## a-Si3N4 with 4.3 F/nm² and 4.3 NH/nm², reaction Ru(EtCp)2 → Ru(EtCp)* + EtCp* (opening one of the surface's Si-N bonds; Ru(EtCp)2 = bis(ethylcyclopentadienyl)ruthenium), lateral cell area: 1.16 nm²
HSE06-D3(BJ)//r²SCAN+rVV10 results
remark: not checked against measurements; its edge-sharing tetrahedra may be unusually reactive; one patch of a glass that a learned potential made; the slab has a lower form
reaction energy with the products still adsorbed, referenced to the separated reactants: 1.78 eV

## methylated amorphous SiO2 (a model of SiOCH), with 2.8 Si-CH3 and 1.4 OH per nm², TiI4 adsorbed on a full inhibitor layer of (dimethylamino)trimethylsilane (bound by SiMe3(NMe2) + H* → SiC3H9* + C2H7N; 0.7 per nm²), 1.45 nm² cell, gas at 10 Pa
transition-state theory on rev-vdW-DF2//r²SCAN+rVV10 results
remark: not checked against measurements; one patch of a glass that a learned potential made; the slab may have a lower form; with estimated vibrations
log10(θ) at adsorption-desorption equilibrium for the intact molecule, 400 °C, reactions ignored: -10.4

## OH-terminated monoclinic HfO2(-111) (2.3 terminal and 2.3 bridging OH nm⁻²), tricarbonyl(trimethylenemethane)ruthenium adsorbed, 1.31 nm² supercell, gas pressure 10 Pa
transition-state theory on ωB97M-V//r²SCAN+rVV10 results
remark: not checked against measurements
log10(θ) at adsorption-desorption equilibrium for the intact molecule, 250 °C, reactions ignored: -5.6

## pristine Ru(10-10), reaction Ru(EtCp)2 → C14H17Ru* + H* (by C-H scission; Ru(EtCp)2 = bis(ethylcyclopentadienyl)ruthenium) at a full inhibitor layer of aniline (bound by aniline → C6H6N* + ½ H2; 3.3 per nm²), less one molecule per cell,, lateral cell area: 0.92 nm²
optB88-vdW//r²SCAN+rVV10 results
remark: not checked against measurements; its electronic state is in doubt; r2SCAN+rVV10's magnetism here may be an artefact
ΔE_TS (vs. separated reactants): -0.76 eV
transition-state energy difference between the inhibited and uninhibited surfaces (inhibited − uninhibited, each at its best site): 2.39 eV
reaction energy with the products still adsorbed, referenced to the separated reactants: -1.32 eV

## pristine Cu(111), triisobutylaluminium adsorbed, 1.48 nm² supercell, gas pressure 10 Pa
transition-state theory on rev-vdW-DF2//r²SCAN+rVV10 results
remark: this method missed its lab check on desorption
log10(θ) at adsorption-desorption equilibrium for the intact molecule, 250 °C, reactions ignored: -1.1

## bare TiN(100), reaction [C6H6N]* + RuCpEt(CO)2 → Et* + [C6H6N]Ru(C5H5)(CO)2 (RuCpEt(CO)2 = dicarbonyl(cyclopentadienyl)(ethyl)ruthenium) at a full inhibitor layer of aniline (bound by aniline → C6H6N* + ½ H2; 4.5 per nm²), 1.78 nm² cell, gas at 10 Pa
transition-state theory on optB88-vdW//r²SCAN+rVV10 results
remark: not checked against measurements; from a constrained structure, not a true saddle; with estimated vibrations
log10 of the first-order rate constant for reaction of the adsorbed species, in s⁻¹, at 250 °C: -47.6

## clean (001) surface of C54-TiSi2, reaction C6H9* + H2O → hexyne + OH* at a full inhibitor layer of 3-hexyne (bound by hexyne → C6H9* + H*; 2.6 per nm²), lateral cell area: 1.57 nm²
r²SCAN+rVV10 results
remark: this method missed its lab check on layers' densities and losses; the slab has a lower form
gaseous product desorption energy: 1.63 eV

## W(110)-(2×1)-O (0.5 ML, threefold hollow sites), reaction RuCp2 → C10H9Ru* + H* (by C-H scission, with the H going to the surface's O; RuCp2 = bis(cyclopentadienyl)ruthenium), 1.13 nm² supercell, gas pressure 10 Pa
transition-state theory on optB88-vdW//r²SCAN+rVV10 results
remark: r2SCAN+rVV10 missed its lab check on sticking probabilities; with estimated vibrations
log10 of the first-order rate constant for reaction of the adsorbed species, in s⁻¹, at 250 °C: 7.2